Simulation summary

Calculations on CH3CH2I adsorbed on Ru(0001) precovered with 2.9 tmm per nm² (1.02 nm² cell, tmm: trimethylenemethane) with rev-vdW-DF2 yield a q_ads (Bader) of 0.02 e, a ΔΦ (after minus before adsorption) of -0.13 eV and a largest harmonic frequency of the adsorbed species of 3069 cm⁻¹.

Calculations on the reaction 1/2 O2(g) → O(surface) on reconstructed C54 TiSi₂(001) slab with 5.1 O per nm² adsorbed (1.57 nm² supercell) with RPBE//r2SCAN+rVV10 (remark: not checked against measurements; a rebuilt layer, which a real surface needn't reach) yield a mean reaction energy between zero coverage and this coverage of -3.55 eV and an incremental reaction energy, averaged from 3.8 per nm² up to this coverage of -3.59 eV.

Calculations on a freestanding 1.47-nm-thick (0001)-oriented thin film of N1 Ta2 [P3̄m1, no. 164] (9-atomic-layer slab, Ta-terminated on both sides, unrelaxed spacing of 1.26 Å to the subsurface N layer) with PBEsol on rescaled r2SCAN geometries (remark: this method missed its lab check on elements' work functions) yield a Φ of 4.94 eV.

With r2SCAN+rVV10, we obtain for the band of the Si-O stretch of OH bonded to Si (one mode per cell) at the reacting site after the step O-H* + GaMe3 → O-GaMe2* + CH4 on SiO₂(101) (α-cristobalite, 4.9 single silanols/nm²) (1.6 nm² surface cell) (remark: such values missed their lab check in r2SCAN+rVV10; the product may have lower forms) a harm. freq. of 921 cm⁻¹ and an ω_harm (D in place of H) of 925 cm⁻¹.

Calculations on W diffusion along the coincidence interface of Ru(0001) with Ti(0001) (matched at 16:13 surface cells, rotated by 13.9°, Ti strained by 2.2% and 2.2%) with GGA-PBEsol (remark: the same calculation in r2SCAN missed its lab check; an idealized interface; metastable, as the host can rebuild around the defect) yield an activation energy for diffusion along [21̄1̄0] (including any defect formation energy) of 3.08 eV, an activation energy for diffusion along [011̄0] (including any defect formation energy) of 3.08 eV, a minimum activation energy over directions, referenced to bulk diffusion of -2.48 eV and a minimum Qgb plus segregation energy, relative to lattice diffusion of -2.61 eV.

With r2SCAN+rVV10, we obtain for the rearranged, fluorinated (101̄0) surface of wurtzite ZnO with fluorine on it, after exchange of 3.0 oxygen atoms per square nanometer for 2 F each (1.34 nm² supercell) (remark: a rebuilt layer, which a real surface needn't reach) a Bader charge averaged over added fluorine atoms that each bind 4 Zn and sit over 0.6 Å below one or more of those of -0.79 e and a mean bonded F–Zn interatomic distance for introduced fluorine (coordinated by 4 Zn, at least one exceeding its height by more than 0.6 Å) of 2.194 Å.

Calculations on an F atom (bonded to Ge of the surface; F-surface Ge 1.80 Å) of reacted ClF3 (split into ClF (with no bond to the surface) and 2 × F (on Ge)) on OH- and H-passivated Ge(100)-2×1 (one of each per dimer, OH lining one side of the row and H the other) (0.78 nm⁻² coverage) with HSE06 ΔSCF on r2SCAN+rVV10 geometries (remark: not checked against measurements; other products may be lower) yield a F 1s binding energy shift with respect to the mean F bonded to Cl in the free ClF₃ molecule (3 atoms) of -3.83 eV.

Calculations on the reaction Zn-O + H2 → Zn-H + H-O of one molecule with one Zn-O bond in amorphous Zn₂SiO₄ network (for cleavage of one typical Zn–O bond of length 2.07 Å, Zn center bound to 5 O, departing O bound to 1 Si and 3 Zn, angles at O of 96°, 117° and 121° to the bond) with r2SCAN+rVV10 (remark: not checked against measurements; a learned potential made the glass; the search is unsure in glasses with a metal) yield an energy of the pre-reaction complex relative to the gas-phase molecule and the bare glass of 0.78 eV.

Calculations on the reaction Al(EtCp)(CH3)2* → Al(EtCp)(CH3)* + CH3* on Al-terminated NiAl(100) with r2SCAN+rVV10//rev-vdW-DF2 (remark: the same calculation in rev-vdW-DF2 missed its lab check; an adsorbate's ring lies on the surface, and has nearly left its metal) yield an activation energy from the adsorbed reactant of 0.52 eV.

Calculations on an ordered monolayer of the phosphonic acid C10H6F17O3P (R-PO(OH)2 → RPO3* + H2, R = 1H,1H,2H,2H-perfluorodecyl) on clean Rh(111) with BEEF-vdW on rev-vdW-DF2 geometries (remark: not checked against measurements; a small difference, which magnifies errors) yield a differential reaction energy per molecule from 2.30 to 2.68 molecules/nm² (negative = favorable) of -1.9 eV and a differential reaction energy per molecule from 2.68 to 3.22 molecules/nm² (negative = favorable) of -1.4 eV.

With binary-encounter-Bethe (BEB) theory on G0W0 levels//ωB97X-D3(BJ), we obtain for gaseous AlHI2 (name: hydridodiiodoaluminium) (remark: this method missed its lab check) a σ_max (total electron-impact ionization) of 14.5 Å².

With r2SCAN+rVV10, we obtain for N₂O adsorbed on the bare (111) facet of Ni (coverage 1.20 × 10¹⁴ cm⁻², molecular state) (remark: at best metastable, as a reacted form is lower in r2SCAN+rVV10) a deformation energy of the surface of 0.24 eV, a distortion energy of the adsorbate, E_dist,ads of 4.07 eV, an adsorbate-surface interaction energy relative to the deformed fragments of -5.22 eV, a nonlocal vdW term of the adsorption energy of -0.28 eV, a ΔZPE_ads of -0.03 eV and a highest adsorbate harmonic frequency of 1092 cm⁻¹.

With PBEsol on r2SCAN geometries, we obtain for V migration by the vacancy mechanism in Ni3Si [Pm-3m] (on Ni's site, paired with a vacancy of Ni, rich limits set by the pure elements or spontaneous vacancies, ignoring other compounds) (remark: the same calculation in r2SCAN missed its lab check; an upper bound; diffusion in real samples may be far faster) an Ea for diffusion, equilibrium cv, Ni-rich of 2.66 eV and an Ea for diffusion, equilibrium cv, Si-rich of 1.96 eV.

With r2SCAN on HSE06 geometries, we obtain for a C dopant on a B site paired with the B vacancy in h-BN (at the measured lattice, charge -1, spin 1/2, about Cs symmetry, nucleus: B with 3 N at 1.39 to 1.47 Å, 1.39 Å from the atom with the most spin) an e²qQ/h for ¹¹B of 3.67 MHz and a local spin population from Voronoi analysis of -0.005 electrons.

With r2SCAN+rVV10, we obtain for Mg-Ta co-doped h-BN-like GaN (8.33% Mg, 4.17% Ta of cation sites), constrained to be planar (σ = 0, single SQS configuration, Ga₄₂Mg₄Ta₂N₄₈) a crystal volume per cation-sublattice site of 22.44 Å^3 and a c/a of 1.397.

With HSE, we obtain for substitutional defect Mg_S in an unsupported 2H-WS₂ sheet one monolayer thick (remark: such values missed their lab check) a (2+/+) charge transition level above the VBM of -0.39 eV, a (2+/+) charge transition level below the CBM of 2.75 eV, an ε(+2/+1) vs. vacuum of -6.50 eV, a (+/0) charge transition level above the VBM of 0.68 eV, a (+/0) charge transition level below the CBM of 1.68 eV and an ε(+1/0) vs. vacuum of -5.43 eV.

With optB86b-vdW on r2SCAN geometries, we obtain for a Fe interstitial defect in C2 Si1 Ti3 [P6₃/mmc, no. 194] (remark: not checked against measurements) a dissolution energy of Fe, referenced to bulk Fe of 0.96 eV.

Calculations on aqueous-phase oxidation of the Ge-Ge bond of GeH₂(OH)-GeH₃ (Ge cluster model) by PAA + HF (3 more explicit waters, c(etchant) = 1 mol/L, etchant preassembled, oxidation in multiple steps) with LC-ωPBE-D3(BJ)/SMD//B3LYP-D4 (remark: this method missed its lab check; ωB97M-V's barriers for Ge and SiGe are far above those from measured etch rates) yield a ΔG‡(25 °C, largest rise from reactants or any earlier minimum) of 135.3 kJ/mol and a base-10 logarithm of the per-bond Eyring rate in s⁻¹ at 25 °C and a pre-associated etchant concentration of 1 mol L⁻¹ of -10.9.

Calculations on the reaction cyclo[CH(SiH3)CHCHCHCH]* → cyclo[CH(SiH2)CHCHCHCH]* + H* on Mo/Si-terminated tetragonal MoSi2(110) with harmonic transition-state theory on RPBE//rev-vdW-DF2 (remark: an earlier saddle may be higher) yield a log10 of the forward rate constant in s⁻¹ at 200 °C of 13.0, a log10 of the forward rate constant in s⁻¹ at 300 °C of 13.1, a log10 of the forward rate constant in s⁻¹ at 400 °C of 13.1, a log10 kb (s⁻¹ per site, unit coverages) at 300 °C of 12.1 and a log₁₀ of the surface reaction probability per collision from the gas phase at 300 °C of -0.4.

With HSE06 on r2SCAN geometries, we obtain for an O atom (bonded to 2 Ga and 1 Zn; 2.86 Å from the defect) at interstitial H (charge -1; as H on metal; nearest metals Ga at 1.5 Å, Ga at 2.6 Å, Ga at 2.8 Å, Ga at 3.1 Å and Zn at 3.1 Å) in amorphous Ga-Zn oxide (Ga:Zn = 2:1) (remark: such values missed their lab check; a learned potential made the glass; usually not the lowest form at this charge; includes a lasting rearrangement of the glass) a ¹⁷O quadrupolar coupling constant C_Q of 4.91 MHz.

With optB88-vdW on rev-vdW-DF2 geometries, we obtain for an ordered monolayer of the phosphonic acid C8H19O3P (R-PO(OH)2 → RPO3* + H2, R = octyl) on clean Pt(111) (molecular coverage 5 nm⁻², 1 per periodic cell) (remark: this kind of calculation missed its lab check; such changes were mostly too negative; noisy by about 0.05 eV) a work-function modification Δϕ due to the coating of -1.70 eV.

With PBEsol on HSE06 geometries, we obtain for a Ga dopant on a Si site paired with a H interstitial defect in zinc-blende Si₀.₅Ge₀.₅ (an ordered alloy, charge -1, spin 1/2, about Cs symmetry, nucleus: Ga with 4 Ge at 2.40 to 2.41 Å, part of the defect, 4.36 Å from the atom with the most spin) (remark: this charge is never the stable one; probably depends on the cell's size; the isotropic part lacks core polarization) an isotropic hyperfine parameter a(⁶⁹Ga) of -0.18 MHz and a Ga-69 dipolar hyperfine constant A_dip (A∥ = A_iso + 2A_dip) of -0.63 MHz.

With PBEsol on HSE06 geometries, we obtain for a Cl dopant on an O site paired with a Ga dopant on a Zr site in monoclinic ZrO₂ [P2₁/c, no. 14] (charge +1, spin 1/2, on the O site with 3 Zr at a mean 2.09 Å, about C1 symmetry, nucleus: Zr with 7 O at 2.05 to 2.30 Å, 2.05 Å from the atom with the most spin) (remark: this charge is never the stable one) a quadrupole interaction constant eQV_zz/h for zirconium-91 of 44.0 MHz and a local spin population from Voronoi analysis of -0.015 electrons.

Calculations on a Zn atom (bonded to 4 O; 2.27 Å from the defect) at an O vacancy holding one H (charge -1; as H on metal; the missing O was bonded to 2 In and 2 Zn; nearest metals Zn at 1.7 Å, In at 2.2 Å, Zn at 2.3 Å, In at 2.6 Å and Zn at 3.7 Å) in non-crystalline In–Ga–Zn oxide with [In]:[Ga]:[Zn] = 3:1:1 with r²SCAN (remark: such values missed their lab check; a learned potential made the glass; it may ionize in a larger cell; metals trap two of the electrons, and in HSE06 such forms are almost never as stable as charge +1) yield a zinc-67 quadrupolar coupling C_Q of -25.9 MHz and an asymmetry parameter η of the electric field gradient tensor of 0.77.